DFT results

* (11-20)-oriented rhombohedral GePbCSn surface (R3m, No. 160), film thickness 8.1 Å: PBE+D3(BJ) EA 4.02 eV
* (010)-oriented monoclinic zirconium(IV) oxide surface (P21/c, No. 14), film thickness 7.8 Å: DFT (PBEsol) (remark: doubtful: the cell's symmetry or starting geometry may have kept it from a lower structure) EA 1.51 eV [experiment: ZrO2 (phase not stated): electron affinity 2.4 eV]
* (110)-oriented zinc-blende aluminium arsenide surface, film thickness 10.0 Å: vdW-DF EA 4.14 eV [experiment: AlAs (zincblende, F-43m): electron affinity 3.5 eV (298 K)]
* (11-20)-oriented trigonal SiSn surface (P3m1, No. 156), H-passivated thin film, t = 8.5 Å: DFT-LDA EA 3.67 eV
* GaB2N3 (Imm2), (100) surface, 6.8 Å film: HSE06@PBE EA 3.29 eV
* Mo3S4Te2, neutral molybdenum vacancy (V(Mo)) (next to 3 S and 3 Te) in a sheet, 27-site supercell: HSE06 hybrid DFT (remark: doubtful) EA 4.24 eV
* (010)-oriented orthorhombic diniobium pentoxide surface (Pmmn, No. 59), film thickness 6.4 Å: r2SCAN meta-GGA EA 3.74 eV [experiment: Nb2O5 (phase not stated): electron affinity 4.25 eV]
* (111)-oriented cubic caesium hexachlorogermanate surface (Fm-3m, No. 225), film thickness 17.1 Å: HSE06@PBE EA 4.01 eV